DFT results

crystal, space group, system, theory, result
Zr5Te4, "I4/m, no. 87", -, r2SCAN+rVV10, net spin moment 0.00 μB per atom
TiNiSi-type NiMnSi, -, transition: Curie, "r2SCAN linear response, mean field", mean-field Curie temperature from linear-response theory 1168 K
Cu2LiCsSe3, "P42/mmc, no. 131", -, r2SCAN, theoretical band gap E_g 0.00 eV
ordered Ga0.5Al0.5As, "Pna21, no. 33", -, r2SCAN, E_form -0.53 eV/atom